DFT results

| Crystal | Space group | System | Functional | Conduction-band effective mass [m0] |
|---|---|---|---|---|
| Ga3AlO6 | Cm | +1.5% uniaxial strain along [001], other dimensions held | DFT-PBE | 0.26 |
| CaH12O6Br2 | P321 | - | DFT-PBEsol | 0.40 |